Computed values

Within r2SCAN+rVV10, C₇H₈O₂S (P1̄) is found to have a theoretical min. direct gap of 2.84 eV.

Within HSE06, ZnMnSnO₄ (P4₁22) is found to have a theoretical min. direct gap of 1.89 eV and a theoretical band gap with SOC of 1.89 eV.

Within HSE06, CrMoO₃ (R3̄) is found to have a theoretical min. direct gap of 2.87 eV.

Within r2SCAN+U+rVV10, Ca₂FeO₃Br (P4/nmm) is found to have a theoretical min. direct gap of 2.85 eV.

Within r2SCAN+rVV10, C₁₅H₁₃NO₅ (P1) is found to have a theoretical min. direct gap of 2.30 eV.

Within HSE06, GdMgFe₂O₆ (P1) is found to have a theoretical min. direct gap of 1.32 eV.

RbCuZrSe₂S (Cmcm) was studied in HSE06, where its theoretical min. direct gap equals 1.19 eV and its theoretical band gap with SOC equals 1.18 eV.

Within HSE06, CrSbO₄ (I4₁md) is found to have a theoretical min. direct gap of 3.38 eV and a theoretical band gap with SOC of 2.75 eV.

Within HSE06, CsBiBrF₃ (C2/m) is found to have a theoretical min. direct gap of 5.16 eV, a theoretical band gap with SOC of 4.16 eV and a theoretical SOC-corrected minimum direct gap of 4.38 eV.

CsCl-type RbBr (Pm3̄m) was studied in r2SCAN+rVV10, where its theoretical min. direct gap equals 5.04 eV. Measurements on RbBr (NaCl structure, Fm-3m) find a band gap of 7.2 eV.

Na₂Pb₃S₄ (C2/m) was studied in r2SCAN+rVV10, where its theoretical min. direct gap equals 1.70 eV and its theoretical band gap with SOC equals 1.40 eV.

Cs₂LiNiF₆ (C2/m) was studied in HSE06, where its theoretical min. direct gap equals 3.03 eV.